compound & symmetry & case & theory & remark & result \\
\hline
Mg$_2$ZnIn & Cmmm & with the lattice vectors of Mg$_2$AuIn & DFT (r2SCAN) & - & average nearest-neighbor distance 2.964 Å; mean distance between the zinc site and the 14 closest atoms 3.157 Å \\
V$_2$MoTe$_6$ & C2/m & -2.25% strain along the [010] axis, no transverse cell relaxation & r²SCAN+D3(BJ) & - & average nearest-neighbor distance 2.615 Å; shortest bond length from Te to its first coordination sphere 2.542 Å; distance from tellurium to the furthest atom in its first coordination sphere 2.831 Å \\
Ag2Pb2S3 & C2/m & on the lattice of Na2Pb2S3 & hybrid DFT (HSE06) & - & average nearest-neighbor distance 2.682 Å; mean distance between the silver site and the 4 closest atoms 2.717 Å \\
NaLiCdO$_2$ & P3m1 & (11$\bar{2}$0) in-plane biaxial strain of +3%, no out-of-plane cell relaxation & DFT (r2SCAN) & - & average nearest-neighbor distance 2.170 Å; shortest bond length from O to its first coordination sphere 1.978 Å; distance from oxygen to the furthest atom in its first coordination sphere 2.484 Å \\
Sc$_2$HfZnN & P4/mmm & with the lattice vectors of Sc$_2$TiZnN & DFT (r2SCAN) & - & average nearest-neighbor distance 2.299 Å; mean distance between the hafnium site and the 2 closest atoms 2.068 Å \\
Cu$_2$HgPbS$_4$ & I$\bar{4}$2m & with the lattice vectors of Cu$_2$HgGeS$_4$ & DFT (r2SCAN) & - & average nearest-neighbor distance 2.288 Å; mean distance between the lead site and the 4 closest atoms 2.506 Å \\
KInTe2 & I4/mcm & on the lattice of TlInTe2 & DFT (PBEsol) & - & average nearest-neighbor distance 2.998 Å; mean distance between the potassium site and the 10 closest atoms 3.558 Å \\
BaCoNiAs2 & I-4m2 & on the lattice of BaCoNiP2 & DFT (r2SCAN) & - & average nearest-neighbor distance 2.488 Å; mean distance between the arsenic site and the 4 closest atoms 2.294 Å \\
In$_2$S$_3$ (diindium trisulfide) & Imm2 & +2% strain along the [100] axis, no transverse cell relaxation & DFT (r2SCAN) & - & average nearest-neighbor distance 2.443 Å; shortest bond length from S to its first coordination sphere 2.397 Å; distance from sulfur to the furthest atom in its first coordination sphere 2.528 Å \\
Au$_2$ZrAl & P4/mmm & with the lattice vectors of Au$_2$AgAl & DFT (r2SCAN) & - & average nearest-neighbor distance 2.732 Å; mean distance between the zirconium site and the 14 closest atoms 3.062 Å \\
Ag$_2$CdGeSe$_2$Te$_2$ & Fmm2 & with the lattice vectors of Ag$_2$CdSiSe$_2$Te$_2$ & DFT (PBEsol) & - & average nearest-neighbor distance 2.526 Å; mean distance between the germanium site and the 4 closest atoms 2.497 Å \\
ordered Cs$_{1.5}$Rb$_{0.5}$AuP & Pm & (001) in-plane biaxial strain of +3%, no out-of-plane cell relaxation & DFT (r2SCAN) & - & average nearest-neighbor distance 3.036 Å; shortest bond length from P to its first coordination sphere 2.404 Å; distance from phosphorus to the furthest atom in its first coordination sphere 2.405 Å \\
PbCl$_2$ (plumbous chloride) & P2$_1$/m & (100) in-plane biaxial strain of +1.5%, no out-of-plane cell relaxation & hybrid DFT (HSE06) & - & average nearest-neighbor distance 2.892 Å; shortest bond length from Pb to its first coordination sphere 2.886 Å; distance from lead to the furthest atom in its first coordination sphere 3.147 Å \\
YCu$_2$Ga$_2$ & I4/mmm & with the lattice vectors of YZn$_2$Ga$_2$ & DFT (PBEsol) & - & average nearest-neighbor distance 2.589 Å; mean distance between the copper site and the 5 closest atoms 2.480 Å \\
ZrVNi$_2$Ge$_4$ & P4mm & with the lattice vectors of ZrTiNi$_2$Ge$_4$ & DFT (r2SCAN) & - & average nearest-neighbor distance 2.534 Å; mean distance between the vanadium site and the 12 closest atoms 2.771 Å \\
TaIrGa$_5$ & P4/mmm & with the lattice vectors of ZrIrGa$_5$ & DFT (r2SCAN) & - & average nearest-neighbor distance 2.634 Å; mean distance between the tantalum site and the 14 closest atoms 2.959 Å \\
LaScNiCu & Amm2 & with the lattice vectors of LaYNiCu & DFT (r2SCAN) & - & average nearest-neighbor distance 2.681 Å; mean distance between the scandium site and the 7 closest atoms 2.940 Å \\
PdSi (palladium monosilicide) & P2$_1$3 & with the lattice vectors of PdGa & DFT (PBEsol) & - & average nearest-neighbor distance 2.577 Å; mean distance between the silicon site and the 13 closest atoms 2.799 Å \\
TaPdSi & P$\bar{6}$2m & with the lattice vectors of ZrPdSi & DFT (r2SCAN) & - & average nearest-neighbor distance 2.575 Å; mean distance between the tantalum site and the 11 closest atoms 2.912 Å \\
ScPdAg & Cmcm & +1.5% [010]/[100] shear strain & DFT (r2SCAN) & - & average nearest-neighbor distance 2.794 Å; shortest bond length from Ag to its first coordination sphere 2.796 Å; distance from silver to the furthest atom in its first coordination sphere 3.502 Å \\
LiIrSe2 & R-3m & on the lattice of LiIrS2 & DFT (r2SCAN) & - & average nearest-neighbor distance 2.495 Å; mean distance between the selenium site and the 6 closest atoms 2.528 Å \\
NbZn$_2$Mg & P4/mmm & with the lattice vectors of NbZn$_2$Al & DFT (r2SCAN) & - & average nearest-neighbor distance 2.750 Å; mean distance between the magnesium site and the 12 closest atoms 2.770 Å \\
H (hydrogen) & Pa$\bar{3}$ & P = 3 GPa & HSE06+D3 & - & average nearest-neighbor distance 0.742 Å; shortest bond length from H to its first coordination sphere 0.742 Å; distance from hydrogen to the furthest atom in its first coordination sphere 0.742 Å \\
Sr2SeH2 & I4/mmm & on the lattice of Sr2TeH2 & DFT (r2SCAN) & - & average nearest-neighbor distance 2.713 Å; mean distance between the selenium site and the 20 closest atoms 3.770 Å \\
VRh$_2$Ni & P4/mmm & with the lattice vectors of TiRh$_2$Ni & DFT (r2SCAN) & doubtful & average nearest-neighbor distance 2.622 Å; mean distance between the vanadium site and the 12 closest atoms 2.651 Å \\
ordered NbAs$_{0.25}$P$_{0.75}$ & C2 & (001) in-plane biaxial strain of +1.5%, no out-of-plane cell relaxation & DFT (r2SCAN) & - & average nearest-neighbor distance 2.563 Å; shortest bond length from P to its first coordination sphere 2.551 Å; distance from phosphorus to the furthest atom in its first coordination sphere 2.616 Å \\
Hf$_3$C$_2$ & P$\bar{3}$m1 & with the lattice vectors of Sc$_3$C$_2$ & DFT (r2SCAN) & - & average nearest-neighbor distance 2.289 Å; mean distance between the Hf site and its first-shell neighbors 2.336 Å \\
ordered Ba$_{0.5}$Sr$_{0.5}$Mg$_2$ & Imm2 & with the lattice vectors of BaSrAl$_4$ & DFT (r2SCAN) & - & average nearest-neighbor distance 2.996 Å; mean distance between the magnesium site and the 4 closest atoms 2.828 Å \\
Au$_2$Pd$_2$SnSb & R3m & with the lattice vectors of Au$_2$In$_2$SnSb & DFT (r2SCAN) & - & average nearest-neighbor distance 2.695 Å; mean distance between the palladium site and the 10 closest atoms 3.169 Å \\
CoPdAg$_2$In & P3m1 & (0001) in-plane biaxial strain of +2.4%, no out-of-plane cell relaxation & DFT (r2SCAN) & - & average nearest-neighbor distance 2.722 Å; shortest bond length from In to its first coordination sphere 2.832 Å; distance from indium to the furthest atom in its first coordination sphere 3.205 Å \\
CaMg$_2$Pt$_3$ & P4/mmm & with the lattice vectors of CaMg$_2$Au$_3$ & DFT (r2SCAN) & - & average nearest-neighbor distance 2.871 Å; mean distance between the Pt site and its first-shell neighbors 3.084 Å \\
Pb$_2$Fe$_2$OS$_2$F$_2$ & I4/mmm & (001) in-plane biaxial strain of -3%, no out-of-plane cell relaxation & DFT (r2SCAN) & - & average nearest-neighbor distance 2.320 Å; shortest bond length from O to its first coordination sphere 1.936 Å; distance from oxygen to the furthest atom in its first coordination sphere 1.936 Å \\